First-principles data

| compound | symmetry | case | theory | remark | result |
|---|---|---|---|---|---|
| sublimation Zr2(hmds)2(NMe2)4Cl2(s) → Zr2(hmds)2(NMe2)4Cl2(g) | - | C2/c molecular crystal with 2 formula units in the primitive unit cell | PBE0-D4//rev-vdW-DF2 | the same calculation in rev-vdW-DF2 missed its lab check on differences between like compounds | ΔE_sub (static, no vibrations) 140.9 kJ mol⁻¹; estimated sublimation enthalpy ΔH_sub at 298 K (static ΔE_sub − 2RT) 135.9 kJ mol⁻¹; van der Waals (D4) contribution to the static-lattice sublimation energy 172.0 kJ mol⁻¹ |
| In-Zn-O in the amorphous phase (In:Zn at. ratio 1:1) | - | O atom (bonded to 4 Zn at 1.91 to 2.09 Å), melt-quench model no. 7, without defects | HSE06 on r²SCAN geometries | such values missed their lab check; a learned potential made the glass; the sign means little, as η is near 1 | NQCC C_Q for ¹⁷O -2.21 MHz |
| gaseous CrOBr | - | name: bromooxochromium | binary-encounter-Bethe (BEB) theory on G0W0 levels//ωB97X-D3(BJ) | not checked against measurements | maximum total EI cross section 9.18 Å²; electron energy E_max at peak ionization cross section 78 eV |
| 4H-SiC | #186 | defect pair of a carbon vacancy and a substitutional germanium impurity at the silicon site, hk configuration, Si(h) and C(k) sites, total magnetic moment 1 μ_B for q = +1 and 0 μ_B for q = 0 | DFT-r2SCAN | such barriers missed their lab check, and real ones can be far lower | Marcus barrier for electron capture in charge state +1 0.14 eV; Marcus activation energy for hole capture by the defect in charge state 0 0.25 eV |
| zinc- and zirconium-codoped wurtzite AlN, with 16.7% and 16.7% of cation sites occupied, respectively | - | (0001) film with εxx = εyy = -2% in the film plane, one Al32Zn8Zr8N48 SQS supercell, all dipoles reversed together via the layered hexagonal structure | DFT-r2SCAN | the same calculation in r2SCAN+rVV10 missed its lab check; real films switch at far lower fields | intrinsic coercive field for forward switching, from the steepest slope of the energy path 37.1 MV/cm; homogeneous-switching coercive field from the path's steepest slope, backward 37.0 MV/cm |
| perovskite PbTiO3 with 1 Ti replaced by Zr in a supercell of 8 formula units | - | unstressed P4mm cell, pseudocubic setting a ≤ b ≤ c, monodomain, constant strain, 0 K | DFT-PBEsol | the same calculation in r2SCAN+rVV10 missed its lab check; functionals give different forms of the perovskite cell; the cell is polar, so this may be a frozen ferroelectric's response | εr along b between E = −1 and +1 MV/cm 114; field-induced polarization along b at 1 MV/cm 10.01 μC cm⁻²; stored energy density ∫E dP from 0 to 1 MV/cm along b 4.95 J/cm³ |
| the reaction Ir(EtCp)(chd)* → Ir(chd)* + (EtCp)* on Ir(111) precovered with 5.0 O per nm² | - | 1.61 nm² cell, chd: 1,3-cyclohexadiene | r²SCAN+rVV10//rev-vdW-DF2 | the same calculation in rev-vdW-DF2 missed its lab check on clean surfaces' barriers; an adsorbed state may be short-lived; DFT didn't follow the whole path | energy barrier for the surface reaction from the adsorbed initial state 0.75 eV |
| Co(CO)3(NO)* → Co(CO)2(NO)* + CO* on CoSi2(111) with Si termination and a N(CH3)2 precoverage of 2.7 per nm² | - | slab area 1.12 × 10⁻¹⁴ cm² per cell | rev-vdW-DF2 | DFT didn't follow the whole path | Co-C bond length in the transition state (breaking bond) 2.00 Å; imaginary frequency of the transition state (magnitude, rigid slab) 54 cm^-1; Bader charge on the adsorbate in the transition state (net) -1.52 e; ZPE difference between transition state and initial state -0.05 eV |
| wurtzite GaN | #186 | defect pair of the nitrogen self-interstitial and a substitutional phosphorus impurity at the nitrogen site, charge -1, C1 symmetry, local vibrational mode: the 2nd highest of 3 found about its light atoms, in a phonon gap | DFT-r2SCAN | its lab check passed, but had no case like this | isotopic shift in harmonic frequency on replacing the defect's ¹⁴N with ¹⁵N -7.1 cm^-1 |
| HfO2 | - | O primary knock-on atom (PKA), monoclinic baddeleyite, a < b < c, β = 99°, PKA coordinated by 3 Hf, 192-atom supercell at 0 K, recoil direction about 3° from [100] and 34° from the direction to a bonded neighbor, impact parameter 1.1 Å to the O atom 2.8 Å ahead, single trajectory at a PKA energy of 27.1 eV | r²SCAN molecular dynamics | - | ΔE_pot at 2.49 fs (relative to the pristine crystal) 2.12 eV; ΔE_pot at 3.74 fs (relative to the pristine crystal) 5.08 eV; ΔE_pot at 5.69 fs (relative to the pristine crystal) 10.41 eV; ΔE_pot at 8.66 fs (relative to the pristine crystal) 10.19 eV; ΔE_pot at 12.74 fs (relative to the pristine crystal) 9.13 eV; ΔE_pot at 18.56 fs (relative to the pristine crystal) 10.53 eV |
| the gas-phase protolysis Ti(CH3)Cl3 + HN(CH3)2 → Ti(N(CH3)2)Cl3 + CH4 | - | - | PBE0-D3(BJ)//ωB97X-D3(BJ) | the same calculation in ωB97M-V missed its lab check on transition metals' reaction enthalpies | 298 K reaction enthalpy -129.3 kJ mol⁻¹ |
| m-ZrO2 | - | substitutional silver impurity at the zirconium site, charge 0, spin 1/2, about C1 symmetry, nucleus: Zr with 7 O at 2.06 to 2.25 Å, 4.76 Å from the atom with the most spin | r²SCAN on HSE06 geometries | a lower, rearranged state exists; the isotropic part is numerically unsure by about 3 MHz; the isotropic part lacks core polarization; in a test radical the isotropic part was over 25% off the all-electron value | ⁹¹Zr Fermi contact term A_iso -3.90 MHz |
| anatase TiO2 (I41/amd) with Sn on 1.56% of the Ti sites (4.6×10²⁰ cm⁻³) | - | periodic array of neutral dopants, at the undoped r2SCAN lattice, no spin-orbit coupling | LAK on r²SCAN geometries | not checked against measurements | host-band free-carrier density normalised to the dopant density 0.00 |
| reaction Hf(MeCp)2(CH3)* → Hf(MeCp)2* + CH3* on Si-terminated HfSi(210) (axes b < c < a) | - | - | harmonic transition-state theory on rev-vdW-DF2 | this method missed its lab check on barriers | 200 °C forward rate constant, log10(k/s⁻¹) 2.1; 300 °C forward rate constant, log10(k/s⁻¹) 3.9; 400 °C forward rate constant, log10(k/s⁻¹) 5.1; log10(k_rev/s⁻¹) at 300 °C, per site at unit coverages 10.4 |
| polar orthorhombic (Pca21) HfO2 with Sc on 12.5% of the cation sites and compensating vacancies on 3.12% of the O sites | - | (001) film at 0% biaxial strain, one quasi-random Hf28Sc4O62 cell, uniform polarization reversal with the polar and spacer layers swapping roles | r²SCAN+rVV10 | - | anion switching displacement relative to the cations (mean) 0.494 Å; anion effective charge Z_eff averaged over its displacement -1.95 e |
| a regular Si-O bond near the interface of HfO2/SiO2 on Si(110) | - | 1.0 Å into the amorphous SiO2 from interface 1, the upper (110) face of Si against SiO2, total charge 0, reaction: among the atoms of Si-O + H2O, a step that breaks O-H and forms O-H, O-Hf and Si-O | RPBE | one path at one site in one model; may include a change elsewhere in the stack; not checked against measurements | energy change from the isolated neutral site and gaseous H2O to the initial state 0.94 eV; final-state energy, EFS, with the bare neutral site and H2O in the gas phase as the energy zero 1.33 eV |
| (1-102)-oriented α-Al2O3 with a hydroxylated surface (4.1 terminal and 4.1 bridging OH sites/nm²) | - | band of the bend of OH bonded to Al (the lower in wavenumber of 2 such; one mode per cell) at the reacting site after the step O-H* + HfCl4 → O-HfCl3* + HCl, computational cell 1.2 nm² in area | r²SCAN+rVV10 | such values missed their lab check in r2SCAN+rVV10; the product may have lower forms | band position (harmonic approximation) 745 cm^-1; harmonic wavenumber after deuteration (H → D) 573 cm^-1 |
| the intermediate in the aqueous cleavage of the Sn-N bond of Sn(OH)3-NHSn(OH)3 (a cluster model of the oxidised surface of a nitride of Sn) by HF | - | 3 further explicit waters, etchant at 1 mol/L, a path on which the metal first binds the new group; at this point: with the bond whole and a new group other than water on the metal | ωB97M-V/SMD//B3LYP-D4 | - | Wiberg bond order (WBO) of the tin–nitrogen bond to the leaving group 0.52 |
| amorphous 3:1:1 indium-gallium-zinc oxide | - | O atom (bonded to 4 In; 3.97 Å from the defect) at interstitial H (charge +1; as a hydroxyl; nearest metals Ga at 2.4 Å, Zn at 2.4 Å, Zn at 2.7 Å, In at 3.0 Å and In at 3.2 Å) | DFT-r2SCAN | not checked against measurements; a learned potential made the glass; without the cell's charged background, about 0.2 eV higher per unit of positive charge; with the core hole its sign may differ | O 1s binding energy shift in the initial-state approximation, relative to the O mean in the pristine film 0.19 eV; O 1s binding energy shift in the initial-state approximation, relative to the same atom without the defect 0.07 eV |
| trigonal Ni2Al3 | #164 | gallium diffusion via vacancies, replacing aluminum, with an aluminum-site vacancy as its partner | optB86b-vdW on r²SCAN geometries | the same calculation in r2SCAN missed its lab check; an upper bound | Q at fixed vacancy concentration 0.57 eV |
| gas-phase ion-pair formation e⁻ + ScEt3 → ScEt2⁺ (rearranged) + C2H5⁻ + e⁻ | - | - | r²SCAN-D4//ωB97X-D3(BJ) | not checked against measurements | thermodynamic energy threshold E_thr at 0 K 8.34 eV |
| first intermediate in the aqueous cleavage of the Si-Si bond of SiH(OH)2-SiH3 (a cluster model of silicon) by OH⁻ with N(CH3)4⁺ | - | 3 further explicit waters, etchant at 1 mol/L, its parts already together, associative path; at this point: adduct | B3LYP-D4/C-PCM | - | internuclear distance of the scissile Si–Si bond to the leaving group 2.367 Å |
| Ni(iPr-dad)2 adsorbed on Ni/Si-terminated NiSi(111) precovered with 3.9 CH3 per nm² | - | 1.54 nm² cell, iPr-dad: 1,4-diisopropyl-1,4-diazabutadiene | rev-vdW-DF2 | this method missed its lab check on clean surfaces; it binds differently on the clean surface | adsorption energy relative to that on the clean surface (positive = destabilized) 0.96 eV |
| In-Zn-O in the amorphous phase (In:Zn at. ratio 1:5) | - | Zn atom (bonded to 4 O; 3.56 Å from the defect) at an O vacancy (charge +2; the missing O was bonded to 2 In and 2 Zn; nearest metals Zn at 2.0 Å, In at 2.4 Å, Zn at 2.6 Å, In at 2.9 Å and Zn at 3.3 Å) | LAK on r²SCAN geometries | such values missed their lab check; a learned potential made the glass | zinc-67 quadrupolar coupling C_Q 10.6 MHz |
| OH/H-terminated GaAs(110) surface, with one OH atop every topmost Ga and one H atop every topmost As | - | recoil ejection of Ga(OH) from the surface, Ga(OH) recoiling as a unit along the outward normal, bound to the surface by 3 Ga–As bonds, its Ga initially 1.94 Å below the uppermost atom, 1.35 nm² supercell at 0 K | RPBE on r²SCAN geometries | not checked against measurements | ΔE for removal of neutral Ga(OH) to infinity (all atoms frozen) 3.21 eV |
| a-InGaZnO4 (6.9 OH/nm²) | - | Ti atom (in C4H13N2OTi; bonded to O and 2 N, and to 2 O of the surface) of the adsorbed product of the step O-Ti(NMe2)3* + H2O → O-Ti(NMe2)2(OH)* + HNMe2 (earlier: Ti(NMe2)4 binds at O-H and loses NMe2 as HNMe2), at a coverage of 0.86/nm² | HSE06 ΔSCF on r²SCAN+rVV10 geometries | not checked against measurements; one small patch, and a learned potential made the glass; the surface is metastable, as it has a lower form; the product may have lower forms; less sure for a transition metal in a compound | core-level Ti 2p3/2 binding-energy shift (relative to Ti bonded to 4 N in gaseous Ti(NMe2)4) 1.04 eV |
| anatase TiO2 | #141 | interstitial platinum diffusion, path: the lowest for long-range travel, charge +2 | DFT-HSE06 | not checked against measurements | migration barrier 1.77 eV; volume of migration, defined as +∂Em/∂p 4.0 Å3; strain derivative of the migration barrier for biaxial strain in the (001) plane (tensile positive) -4 meV/%; smallest signed change in migration barrier per unit tensile strain over all orientations, uniaxial stress along [100] -77 meV/%; highest change in migration barrier per unit tensile strain over all orientations, uniaxial stress along [100] 74 meV/% |
| Langmuir–Hinshelwood step acac(a) + HCOOH(a) → Hacac(a) + HCOO(a) over Rh(100) | - | Hacac: acetylacetone (enol), acac: acetylacetonate | optB88-vdW//rev-vdW-DF2 | not checked against measurements | energy of reaction with all species adsorbed separately -0.71 eV |
| cubic Cu | #225 | substitutional Mn-Ti pair (both on Cu sites), supercell of 108 sites, pair distance 4.40 Å, ideal sites 4.37 Å apart, 2 shared host neighbours | DFT-r2SCAN | - | local magnetic moment on Mn 3.91 μB; local magnetic moment on Ti 0.12 μB |
| In-Zn-O in the amorphous phase (In:Zn at. ratio 1:3) | - | O atom (neighbours Zn at 1.92 Å (which has 4 O), Zn at 1.94 Å (4 O), Zn at 1.95 Å (4 O), Zn at 2.19 Å (4 O)), quenched sample no. 6, free of defects, convolved with a 1 eV broadening function, energies calibrated on the observed peak of ZnO | r²SCAN with a full core hole | such values missed their lab check; a learned potential made the glass | X-ray absorption onset E_onset at the O K edge (0.25 Mb criterion) 531.90 eV; center of mass of the O K-edge XAS spectrum between 528 and 548 eV 538.64 eV; O K-edge XANES peak energy (peak 1 of 4) 534.7 eV; O K-edge absorption peak energy (2nd of 4 peaks) 536.5 eV; energy of the 3rd of 4 peaks in the O K-edge XAS spectrum 539.7 eV; O K-edge XAS peak position (4th of 4 peaks) 543.8 eV |
| F-modified Si(100) (13.5 F nm⁻² added to the bare p(2×2) buckled-dimer reconstruction) | - | one impact of a neutral 15 eV Ar atom, incident along the surface normal, impact point 0.1 Å from the centre of the widest gap among the topmost atoms, path 1.44 Å from F at 0.5 Å below the top and 0.89 Å from Si at 3.5 Å below the top, substrate at 0 K, depths relative to the highest host atom, positive downward | r²SCAN molecular dynamics | one trajectory, not a mean | ΔE_pot at 51.2 fs 3.51 eV; ΔE_pot at 62.1 fs 8.09 eV; ΔE_pot at 67.8 fs 10.00 eV; ΔE_pot at 94.8 fs 10.60 eV; ΔE_pot at 184.8 fs 5.79 eV; ΔE_pot at 247.8 fs 4.65 eV |
| gaseous In(SH)2 | - | name: bis(sulfanyl)indium | binary-encounter-Bethe (BEB) theory on G0W0 levels//ωB97X-D3(BJ) | not checked against measurements | total EI cross section (10 eV) 0.333 Å²; total EI cross section (12 eV) 1.56 Å²; total EI cross section (15 eV) 3.70 Å²; total EI cross section (20 eV) 6.84 Å²; total EI cross section (30 eV) 10.5 Å²; total EI cross section (50 eV) 13.1 Å² |